| compound | symmetry | case | method | result |
|---|---|---|---|---|
| cubic indium(III) phosphide | F4̄3m, cubic | substitutional Be on the In site at the In core of the undissociated 60° dislocation, Burgers vector 1/2⟨110⟩, line along ⟨110⟩, glide plane (111), core structure: glide set, with a 5/7 ring and a single period, one defect per 16.7 Å of line | r2SCAN | d_min(Be–X) in bulk, X = any neighboring atom, charge state -1 2.26 Å; Löwdin charge of Be in the bulk, charge state -1 1.37 e |
| hexagonal gallium(III) nitride | P6₃mc, hexagonal | Be interstitial at an a-type TED, Burgers vector 1/3⟨11-20⟩, line along [0001], glide plane (1-100), core structure: 5/7 ring, one defect per 10.4 Å of line | r2SCAN | d_min(Be–X) in bulk, X = any neighboring atom, charge state +2 1.67 Å; Löwdin charge of Be in the bulk, charge state +2 1.62 e |